Calculated properties

RbNaMoF6 (P-31c) was studied in r2SCAN+U, where its EFG V$_{zz}$ (Rb) equals -3.11 ×10²¹ V/m², its Rb-site field-gradient asymmetry parameter equals 0.00, its Rb quadrupolar coupling constant C$_Q$ (absolute value) equals 10.0 MHz, its highest Rb NQR frequency equals 5.01 MHz, its EFG V$_{zz}$ (Na) equals 0.44 ×10²¹ V/m² and its Na-site field-gradient asymmetry parameter equals 0.00.